[DFT (r2SCAN)] CeNi2Al4Ge2 (space group P-3m1) (remark: the magnetic order is undecided): magnetic moment = 0.0 Bohr magnetons per atom
[r2SCAN+D4] (P3N3Br2Cl4)(Br2) (space group P1): magnetic moment = 0.0 Bohr magnetons per atom
[DFT (r2SCAN)] InCsCl3 (space group No. 225): magnetic moment = 0.0 Bohr magnetons per atom
[DFT (PBE)] Cu2NaO3 (space group No. 65): magnetic moment = 0.0 Bohr magnetons per atom
[hybrid DFT (HSE06)] Lu3GaO6 (space group P21/c): magnetic moment = 0.0 Bohr magnetons per atom
[DFT (r2SCAN)] CoScSi2 (space group No. 166): magnetic moment = 0.0 Bohr magnetons per atom
[DFT (PBE)] NaB2F7 (space group Cmcm): magnetic moment = 0.0 Bohr magnetons per atom
[DFT (PBE)] Rh2FeSc (space group No. 123): magnetic moment = 0.0 Bohr magnetons per atom
[DFT (PBE)] BaCs2I4 (space group No. 74): magnetic moment = 0.0 Bohr magnetons per atom
[DFT (r2SCAN)] EuB2O3F2 (space group No. 147) (remark: the magnetic order is undecided): magnetic moment = 0.9 Bohr magnetons per atom
[DFT (r2SCAN)] Li2MgSiO4 (space group P2/c): magnetic moment = 0.0 Bohr magnetons per atom
[DFT (r2SCAN)] VTaYLuO8 (space group No. 5): magnetic moment = 0.0 Bohr magnetons per atom